Calculated properties

α-cristobalite SiO2(101) with 4.9 F per nm², ligand transfer F* + TiBr4 → Br* + TiFBr3, which hands Br to a top Si atom (originally bonded to 3 O and 1 F), 1.63 nm² cell / ωB97M-V//r2SCAN+rVV10 (remark: not checked against measurements) / adsorption energy before reaction (negative if bound) -0.40 eV / reaction energy (from the separated reactants to the separated products) 0.35 eV / reaction energy (from the separated reactants to the adsorbed products, before desorption) -0.13 eV / desorption energy of the gaseous product 0.48 eV
Ge(100)-2×1 with the dangling bond of every dimer atom saturated by one Br, etch step (*Ge)2GeBr2 + HBr(g) → (*Ge)GeBr3 + *GeH (HBr breaking the Ge-Ge back bond; once the site has reacted with 1 HBr), 1.28 nm² cell / HSE06-D3(BJ)//r2SCAN+rVV10 (remark: not checked against measurements; includes the strain of a crowded layer) / adsorption energy before reaction (negative if bound) -0.29 eV / reaction energy (from the separated reactants to the product) -0.17 eV
Si(100)-2×1 with the dangling bond of every dimer atom saturated by one H, etch step (*Si)2(*SiH)Si• + HCl(g) → (*Si)2(*SiH)SiCl + H(g) (the dangling bond taking Cl from HCl), 1.18 nm² cell / r2SCAN+rVV10 (remark: not checked against measurements) / adsorption energy before reaction (negative if bound) -0.23 eV / reaction energy (from the separated reactants to the separated products) 0.31 eV / reaction energy (from the separated reactants to the adsorbed products, before desorption) 0.29 eV / desorption energy of the gaseous product 0.02 eV